We ran rev-vdW-DF2 on the elementary step Al(CH₃CH(CH₂)CH₃)2* + TiBr₄* → Al(CH₃CH(CH₂)CH₃)2Br* + TiBr₃* over Al₃Ti(110) with Al termination (remark: this method puts whole depositions too far uphill; the program warned about an electronic state) and found that its reaction energy at infinite separation of the adsorbed species is 0.25 eV. We ran r2SCAN+rVV10 on the reaction [CH3O3S]* + HfCl4 → Cl* + [CH3O3S]HfCl3 at a full inhibitor layer of methanesulfonic acid (bound by MeSO3H + NH2* → CH3SO3* + NH3; 3.4 per nm²) on amorphous Si3N4 with 4.3 NH2 and 4.3 NH per nm² (1.16 nm² cell) (remark: not checked against measurements; its edge-sharing tetrahedra may be unusually reactive; one patch of a glass that a learned potential made; the slab has a lower form) and found that its energy change of reaction from isolated reactants to adsorbed products is -0.55 eV and its overall reaction energy, separated reactants to separated products is 0.42 eV. When the reaction Me-amd* → CH3CNCH3* + CH3N* on Al-terminated θ-CuAl2(001) (Me-amd: N,N'-dimethylacetamidinate) is calculated with rev-vdW-DF2 (remark: not checked against measurements), the reaction energy at infinite separation of the adsorbed species is -0.58 eV. We ran optB88-vdW//rev-vdW-DF2 on the reaction CH3OH* → CH2OH* + H* on Mo(110) precovered with 1.7 PhEt per nm² (1.75 nm² cell, PhEt: ethylbenzene) (remark: not checked against measurements; the search may have missed a lower arrangement of the layer) and found that its reaction energy at infinite separation of the adsorbed species is -0.55 eV. We ran RPBE//r2SCAN+rVV10 on the ligand transfer F* + SiCl4 → Cl* + SiFCl3, which hands Cl to a top Al atom (originally bonded to 5 F) on α-AlF₃(011̄2), five-coordinated site (in-plane supercell area: 1.92 nm2) (remark: not checked against measurements; the ligand ends on another atom) and found that its overall reaction energy, separated reactants to separated products is -0.05 eV and its product desorption energy is -1.00 eV. When cleavage of adsorbed cyclo[CH(SiI₃)CHCHCHCH] into adsorbed cyclopentadienyl and adsorbed SiI₃ on the mixed Co/Si-terminated CoSi(100) surface is calculated with rev-vdW-DF2 (remark: not checked against measurements), the reaction energy at infinite separation of the adsorbed species is -1.37 eV. When the reaction Hf(NMe2)4 → Hf(NMe2)3* + NMe2* (Hf(NMe2)4 = tetrakis(dimethylamido)hafnium) at a full inhibitor layer of acetylacetone (enol) (bound by Hacac → C5H7O2* + H*; 2.6 per nm²) on bare C54 TiSi₂(001) surface (1.57 nm² periodic slab model) is calculated with r2SCAN+rVV10 (remark: not checked against measurements; the slab has a lower form), the energy change of reaction from isolated reactants to adsorbed products is 2.32 eV. When the reaction Si2H6* → 2 SiH3* on Si-terminated ZrSi2(021) (axes c < a < b) is calculated with optB88-vdW//rev-vdW-DF2 (remark: not checked against measurements; a pose with a barely broken bond is lower), the reaction energy at infinite separation of the adsorbed species is -1.80 eV. We ran rev-vdW-DF2 on the reaction Ti(NH)Cl2* → TiCl2* + NH* on N/Ti-terminated TiN(100) (remark: this method puts whole depositions too far uphill) and found that its reaction energy at infinite separation of the adsorbed species is 1.93 eV. When the reaction AlI* → Al* + I* on Al/Co-terminated CoAl(110) is calculated with optB88-vdW//rev-vdW-DF2 (remark: this method puts whole depositions too far uphill), the reaction energy at infinite separation of the adsorbed species is -0.06 eV. When the reaction Hf(NMe2)4 → C8H23HfN4* + H* (by C-H scission; Hf(NMe2)4 = tetrakis(dimethylamido)hafnium) at a full inhibitor layer of (dimethylamino)trimethylsilane (bound by SiMe3(NMe2) → SiC5H14N* + ½ H2; 2.0 per nm²) on bare Co(0001) slab (1.47 nm² periodic slab model) is calculated with optB88-vdW//r2SCAN+rVV10 (remark: not checked against measurements; the inhibitors move aside, over an unknown barrier), the energy change of reaction from isolated reactants to adsorbed products is -0.43 eV. When *IrF₃ → *IrF₂ + *F over Ir(111) is calculated with RPBE//rev-vdW-DF2 (remark: this method puts whole depositions too far uphill), the reaction energy at infinite separation of the adsorbed species is 0.02 eV. When the reaction O-H* + Ru(tmm)(CO)3 → O-Ru(CO)3(tmm·H)* (Ru(tmm)(CO)3 = tricarbonyl(trimethylenemethane)ruthenium) at a full inhibitor layer of bis(dimethylamino)dimethylsilane (bound by SiMe2(NMe2)2 + H* → SiC4H12N* + C2H7N; 2.0 per nm²) on a-TiO₂ with a surface OH coverage of 4.1 per nm² (1.46 nm² periodic slab model) is calculated with HSE06-D3(BJ)//r2SCAN+rVV10 (remark: not checked against measurements; one patch of a glass that a learned potential made), the energy change of reaction from isolated reactants to adsorbed products is -0.23 eV. We ran r2SCAN+rVV10 on the ligand transfer O* + NbF5 → O-NbF4* + F*, which hands F to a top Ga atom (originally bonded to 3 O) on bare (010) face of beta-phase Ga₂O₃ (in-plane supercell area: 1.37 nm2) (remark: not checked against measurements; other bonds change too; the surface is metastable, as it has a lower form) and found that its ΔE_rxn (separated reactants → product, most favourable site found) is -4.76 eV. When the reaction N-H* + Ru(EtCp)(NC4H4) → N-Ru(NC4H4)* + EtCpH (Ru(EtCp)(NC4H4) = (ethylcyclopentadienyl)(pyrrolyl)ruthenium) on AlN(0001), with NH2 on three in four of the top Al atoms and NH3 on the rest (1.00 nm² cell) is calculated with optB88-vdW//r2SCAN+rVV10 (remark: not checked against measurements; the polar slab has an unscreened field), the energy change of reaction from isolated reactants to adsorbed products is -0.49 eV. When the reaction TiCl4 → TiCl3* + Cl* at a full inhibitor layer of (dimethylamino)trimethylsilane (bound by SiMe3(NMe2) → SiC5H14N* + ½ H2; 1.9 per nm²), less one molecule per cell, on bare Ru(0001) (1.57 nm² cell) is calculated with rev-vdW-DF2//r2SCAN+rVV10 (remark: not checked against measurements), the energy change of reaction from isolated reactants to adsorbed products is -2.67 eV.